formula	system	method	remark	O 1s BE shift (initial state only) vs. mean O BE of the defect-free film [eV]	change in the atom's initial-state O 1s binding energy on introducing the defect [eV]
amorphous oxide of Ga and Zn in the atomic ratio 1:5	O atom (bonded to 4 Zn; 3.78 Å from the defect) (the higher in shift of 2 such) at interstitial H (charge -1; as a hydroxyl; nearest metals Zn at 2.3 Å, Zn at 2.4 Å, Zn at 2.6 Å, Ga at 2.6 Å and Zn at 2.6 Å)	r²SCAN	not checked against measurements; a learned potential made the glass; metals trap two of the electrons, and in HSE06 such forms are almost never as stable as charge +1; includes a lasting rearrangement of the glass; without the cell's charged background, about 0.2 eV higher per unit of positive charge; with the core hole its sign may differ	-0.06	-0.18